DFT results

r²SCAN gives the cobalt diphosphide (100) surface (No. 14) (P-terminated, with Co beneath, from the bulk band edges) an ionization potential of 5.61 eV.
r2SCAN+rVV10 gives the BiSnBS₄ (001) surface (No. 4) (Bi-terminated, with S beneath, from the bulk band edges) an ionization potential of 5.00 eV.